O diffusion in bulk hcp Ti
functional: RPBE
remark: the same calculation in r2SCAN missed its lab check
hopping barrier of interstitial O: 1.93 eV

O diffusion along the coincidence interface of W(001) with TiN(001), matched at 8:9 surface cells, rotated by 45°, TiN strained by -0.2% and -0.2%
functional: PBEsol
remark: the same calculation in r2SCAN missed its lab check; an idealized interface
diffusion barrier of interstitial O along [010]: 1.64 eV
diffusion barrier of interstitial O along [-100]: 1.64 eV

oxygen diffusion along the Σ5 (210)[001] symmetric tilt grain boundary in fcc copper
functional: PBEsol
remark: the same calculation in r2SCAN missed its lab check
diffusion barrier of interstitial O along [001]: 0.36 eV
diffusion barrier of interstitial O along [1-20]: 0.68 eV

diffusion of O along the coincidence interface between Rh(111) and N-terminated TiN(111), domain-matched at 16:13 surface unit cells, 13.9° twist, TiN carrying strains of -0.4% and -0.4%
functional: r²SCAN
remark: this method missed its lab check; an idealized interface; metastable, as the host can rebuild around the defect
diffusion barrier of interstitial O along [-101]: 1.21 eV
diffusion barrier of interstitial O along [1-21]: 1.21 eV